Within HSE, a substitutional gold impurity at the silver site (Au<sub>Ag</sub>) in Ag1 La1 Pt4 [F-43m] (1/4 substitution) is found to have a ΔE<sub>sub</sub> of -0.01 eV.
Within r2SCAN+rVV10, a substitutional zinc impurity at the palladium site (Zn<sub>Pd</sub>) in As2 Pd1 Y1 [C2/m] (1/8 substitution) (remark: doubtful: the cells may differ in a second way, such as a distortion that only some of them made, so their differences needn't come from the stated change) is found to have a density of states within about 0.4 eV of the Fermi energy of 0.550 states/eV per atom.
As2 S1 Sb4 Te3 [Cm] was studied in PET-OMat-S (machine-learned potential) (remark: doubtful: it includes the strain energy of another functional's geometry), where its ΔE<sub>mix</sub> vs. C2/m Sb<sub>2</sub>AsS<sub>2</sub> and C2/m Sb<sub>2</sub>AsTe<sub>2</sub> equals 8.722 meV/atom.
ZrTi2NiSi4 [Pm] was studied in vdW-DF (remark: doubtful: it includes the strain energy of another functional's geometry), where its heat of formation equals -0.43 eV atom⁻¹.
Within r²SCAN, the Mo5 Ta1(10-10) surface [P-3m1] (film thickness 3.9 Å) is found to have a density of states within about 0.2 eV of the Fermi energy of 1.023 states/eV per atom.
Within PET-MAD-S 1.6 (machine-learned potential), Ga substituting for Si in CaPdAlSi2 [I-4m2] (1 in 18) is found to have a ΔE<sub>sub</sub> of -0.07 eV.
the Bi2 O6 U1(11-20) surface [P-3m1] (film thickness 7.8 Å) was studied in HISS, where its calculated band gap equals 3.42 eV.
Within GGA-PBEsol, the (100) surface of AuAg2In [I-4m2] (8.3 Å film) is found to have an E<sub>surf</sub> of 1.00 J/m2.
the Al4 C6 Hf1 Zr2(10-11) surface [R-3m] (film thickness 8.6 Å) was studied in HSEsol, where its density of states within about 0.2 eV of the Fermi energy equals 0.202 states/eV per atom.
Within PET-OMAD-S (machine-learned potential), a neutral missing aluminum atom (V<sub>Al</sub>) (site 3 of 5) in Ag1 Al7 La2 [P-4m2] (40-site supercell, all Δμ = 0 relative to the elemental phases) is found to have an energy of formation of 0.48 eV.
A neutral Ca vacancy in Ca4Mg [I4/m] (25-atom cell) was studied in GGA-PBEsol, where its density of states within about 0.4 eV of the Fermi energy equals 1.173 states/eV per atom.
Within r²SCAN, the C3 Ti2 V1(100) surface [I4/mmm] (film thickness 9.0 Å) is found to have a work function of 4.00 eV.
Within BEEF-vdW, the Hf1 In4 Pd5(110) surface [P4/mmm] (film thickness 4.7 Å) is found to have a density of states within about 0.2 eV of the Fermi energy of 0.525 states/eV per atom.
the Co1 Hf1 Si1(100) surface [I4/mmm] (film thickness 9.2 Å) was studied in r2SCAN+rVV10, where its E<sub>surf</sub> equals 2.91 J/m2.
Within PET-OMat-S (machine-learned potential), the Fe7 Zr6(10-11) surface [R-3m] (film thickness 4.2 Å) is found to have an E<sub>surf</sub> of 2.00 J/m2.
Within r²SCAN, P substituting for In in chalcopyrite AgInS2 [I-42d] (1 in 8) (remark: doubtful: it includes the strain energy of another functional's geometry) is found to have a ΔE<sub>sub</sub> of 3.02 eV.